Calculated properties

PBEsol+DMFT run on CoB (I4₁/amd) finished: largest lasting moment of a d shell in the paramagnet = 0.173 μB, largest instantaneous moment of a d shell = 1.413 μB
PET-OMat-S (machine-learned potential) run on Nb₄SiBi₂ (I4/mcm) finished: volume = 20.3 Å³ per atom
HSE06 run on LaYGeSe (R3m), Sb substituting for Ge, 1 in 7 (remark: doubtful: the average over energy may be far from the value at the Fermi level itself, and can even change the other way) finished: density of states within about 0.4 eV of the Fermi level = 0.136 states/eV per atom
optPBE-vdW run on Co3CuAl3 (R3m), Hg substituting for Al (next to 6 Al and 6 Co), 16.7% Hg (remark: doubtful) finished: spin polarisation near the Fermi level = -39.96 %